Computed values

hexagonal WMo₃Co₄ [P-6m2]; r2SCAN meta-GGA (remark: doubtful); density of states within about 0.4 eV of the Fermi energy 1.038 states/eV per atom; maximum spin magnetic moment on a single atom 1.421 μB
orthorhombic Ni₃Ag₃Al₂ [Pmm2], Cd_Al center (site 1 of 2), 25% Cd; PW91; density of states within about 0.4 eV of the Fermi energy 0.612 states/eV per atom
Co [Fm-3m], Sn substituting for Co, 1 in 27; PW91; density of states within about 0.4 eV of the Fermi energy 1.148 states/eV per atom; spin polarization near EF -61.00 %; maximum spin magnetic moment on a single atom 1.678 μB
WC-type WN; DFT (PBEsol); density of states within about 0.4 eV of the Fermi energy 0.501 states/eV per atom
cubic Mo [Im-3m]; DFT (PBEsol); density of states within about 0.4 eV of the Fermi energy 0.661 states/eV per atom
Pt2SSe2Te [P3m1], Cl substituting for S, 1 in 4; DFT-LDA; density of states within about 0.4 eV of the Fermi energy 0.326 states/eV per atom
WTi3Se5Te3 [P3m1]; DFT (PBE); density of states within about 0.4 eV of the Fermi energy 0.522 states/eV per atom
orthorhombic Ta₂Nb₂SiN₂ [F222]; DFT (PBE); density of states within about 0.4 eV of the Fermi energy 0.504 states/eV per atom
hexagonal NbW₂MoS₈ [P-6m2]; optB88-vdW (remark: doubtful); density of states within about 0.4 eV of the Fermi energy 0.190 states/eV per atom
hexagonal LaRh₃B₂ [P6/mmm], neutral La_Rh center, 36-atom cell; r2SCAN meta-GGA; density of states within about 0.4 eV of the Fermi energy 0.366 states/eV per atom
trigonal MoSTe [P3m1], neutral V_Mo center (site 2 of 4), 36-atom cell; rev-vdW-DF2; density of states within about 0.4 eV of the Fermi energy 0.288 states/eV per atom
monoclinic PtMo₃Te₄Se₄ [Pm]; DFT (PBE); density of states within about 0.4 eV of the Fermi energy 0.359 states/eV per atom
TiSb2 [I4/mcm]; r2SCAN meta-GGA; density of states within about 0.4 eV of the Fermi energy 0.359 states/eV per atom
rhombohedral Co₃PtGeSi₃ [R3], Ga_Co center, 16.7% Ga; WC; density of states within about 0.4 eV of the Fermi energy 0.488 states/eV per atom
YAgPb [P-62m]; LDA (VWN) (remark: doubtful: the average over energy may be far from the value at the Fermi level itself, and can even change the other way); density of states within about 0.4 eV of the Fermi energy 0.251 states/eV per atom
rhombohedral Hf₅CN₄ [R-3m]; DFT (PBE); density of states within about 0.4 eV of the Fermi energy 0.264 states/eV per atom